DFT results

bare cubic TaN(100), distorted, surface Ta atom (bonded to 5 N, and to Cl and Ti of the adsorbate; 0.5 Å below the adsorbate-free surface's top heavy atom; one of 2 alike) beside intact adsorbed TiCl4, coverage 0.65 per nm²
functional: RPBE ΔSCF on r2SCAN+rVV10 geometries
remark: its lab check passed, but had no case like this; the thin slab distorts; the surface is metastable, as it has a lower form; the slab is probably too thin, so it may be 0.4 eV off; its calibration, in a metal, may not carry over
core-level Ta 4f7/2 binding energy (from the Fermi level, calibrated to one measured line): 23.76 eV

pristine Ta(110), surface Ta atom (bonded to H and 10 Ta; level with the adsorbate-free surface's top heavy atom; one of 2 alike) beside reacted SiHCl3 (split into ClSi (on Ta), H (on Ta) and 2 × Cl (on Ta)), adsorbed at a surface density of 0.81 × 10¹⁴ per cm²
functional: PBEsol ΔSCF on r2SCAN+rVV10 geometries
remark: its lab check passed, but had no case like this; other products may be lower
core-level Ta 4f7/2 binding energy (from the Fermi level, calibrated to one measured line): 21.87 eV
core-level Ta 4f7/2 binding-energy shift (relative to the substrate's own line): 0.30 eV